beta-Si3N4 in P63/m, Mn on Si's site, charge 0, spin 3/2, about Cs symmetry, nucleus: Si with 4 N at 1.72 to 1.73 Å, 3.03 Å from the atom with the most spin; r2SCAN on HSE06 geometries; spin-up minus spin-down electron count in the atom's Voronoi cell: 0.009 electrons
c-Si, Scᵢ defect, charge 0, spin 3/2, about Td symmetry, nucleus: Si with 4 Si at 2.35 Å, 9.73 Å from the atom with the most spin, mean of 12 alike; DFT-HSE06 (remark: the ground state is unsure; sensitive to the k-mesh); spin-up minus spin-down electron count in the atom's Voronoi cell: 0.003 electrons; PAW-sphere s spin population of the atom: 0.001 electrons
4H-SiC in P63mc, interstitial Co, 4H polytype, charge +1, spin 1, about C3v symmetry, nucleus: C with 4 Si at 1.87 to 1.98 Å and 1 Co at 2.12 Å, 2.12 Å from the atom with the most spin, mean of 3 alike; r2SCAN on HSE06 geometries; spin-up minus spin-down electron count in the atom's Voronoi cell: 0.017 electrons
polar orthorhombic HfO₂ in No. 29, Va_O-Va_O, charge +1, spin 1/2, on the O site with 3 Hf at a mean 2.10 Å and the O site with 4 Hf at a mean 2.18 Å, about C1 symmetry, nucleus: Hf with 6 O at 2.03 to 2.20 Å, 5.12 Å from the atom with the most spin; r2SCAN on HSE06 geometries (remark: the electron may be partly the host's own); spin-up minus spin-down electron count in the atom's Voronoi cell: 0.030 electrons
beta-Ga2O3 in C2/m, N on O's site next to N on O's site, charge -1, spin 1/2, on the O site with 3 Ga at a mean 1.87 Å and the O site with 3 Ga at a mean 1.87 Å, about C2h symmetry, nucleus: O with 4 Ga at 1.88 to 2.15 Å, 2.88 Å from the atom with the most spin, mean of 4 alike; r2SCAN on HSE06 geometries (remark: this charge is never the stable one); spin-up minus spin-down electron count in the atom's Voronoi cell: -0.003 electrons
α-quartz SiO₂, N_O-B_Si, charge -1, spin 1/2, about C1 symmetry, nucleus: Si with 3 O at 1.63 Å and 1 N at 1.69 Å, 1.69 Å from the atom with the most spin; DFT-HSE06; spin-up minus spin-down electron count in the atom's Voronoi cell: 0.023 electrons; PAW-sphere s spin population of the atom: -0.005 electrons; site-projected net spin of p character (PAW sphere): -0.002 electrons; d-projected spin magnetization within the atom's PAW sphere: 0.013 electrons